Calculated properties

Calculations on WAsI (P-6m2) with PBE+D3(BJ) yield a mean density of states in a window of roughly ±0.2 eV centred on EF of 0.764 states/eV per atom. With PBE, we obtain for TaWSe2Te2 (P-6m2) (at 2 GPa) a mean density of states in a window of roughly ±0.2 eV centred on EF of 0.526 states/eV per atom. Calculations on the nickel magnesium germanide Ni2MgGe (Fm-3m) (on the lattice of Ni2MgSn) with PBEsol yield a mean density of states in a window of roughly ±0.2 eV centred on EF of 0.636 states/eV per atom, a mean Fermi velocity ⟨vF⟩ of 4.985 10⁵ m/s, an elastic tensor component C11 of 87.77 GPa, an elastic tensor component C12 of 64.73 GPa and a highest spin moment of any atom of 0.000 μ_B. With LDA, we obtain for the vanadium molybdenum nitride VMoN2 (P-3m1) a mean density of states in a window of roughly ±0.2 eV centred on EF of 0.468 states/eV per atom and a mean Fermi velocity ⟨vF⟩ of 4.975 10⁵ m/s. With PBE, we obtain for the manganese aluminum antimonide Mn2AlSb (P21) (-1% uniaxial strain along [001]) a mean density of states in a window of roughly ±0.2 eV centred on EF of 0.510 states/eV per atom, a near-EF spin polarization of -43.87 %, a highest spin moment of any atom of 2.355 μ_B, a total energy per atom referenced to zero strain of 0.716 meV per atom and a uniaxial tensile stress (negative in compression) of -1.559 GPa. With PBEsol, we obtain for Fe3PtNi4 intermetallic (R-3m) a mean density of states in a window of roughly ±0.2 eV centred on EF of 0.999 states/eV per atom, a near-EF spin polarization of -67.18 % and a highest spin moment of any atom of 2.624 μ_B. With PBE, we obtain for Nb2S3Se (P3m1) a mean density of states in a window of roughly ±0.2 eV centred on EF of 0.859 states/eV per atom. With LAK, we obtain for the tin copper oxide SnCuO2 (P4mm) (at 3 GPa) a mean density of states in a window of roughly ±0.2 eV centred on EF of 0.412 states/eV per atom and a mean Fermi velocity ⟨vF⟩ of 3.772 10⁵ m/s. With r²SCAN+rVV10, we obtain for the lead germanide PbGe3 (P-4m2) a mean density of states in a window of roughly ±0.2 eV centred on EF of 0.108 states/eV per atom. With LDA, we obtain for the hafnium molybdenum nitride HfMoN2 (P-3m1) (+2% biaxial strain in the (0001) plane) a mean density of states in a window of roughly ±0.2 eV centred on EF of 0.316 states/eV per atom, a mean Fermi velocity ⟨vF⟩ of 3.749 10⁵ m/s and a half-trace of the in-plane stress tensor (compression negative) of 10.90 GPa. Calculations on the cobalt lead sulfide CoPb3S4 (Cmmm) (on the lattice of SnPb3S4) with PBE yield a mean density of states in a window of roughly ±0.2 eV centred on EF of 0.587 states/eV per atom, a near-EF spin polarization of -96.67 % and a highest spin moment of any atom of 2.254 μ_B. With PBEsol, we obtain for InSn (Cmme) (-3% biaxial strain in the (100) plane) (remark: doubtful: the k-mesh, or the interpolation on it, may be too coarse) a mean density of states in a window of roughly ±0.2 eV centred on EF of 0.507 states/eV per atom and a mean Fermi velocity ⟨vF⟩ of 9.939 10⁵ m/s.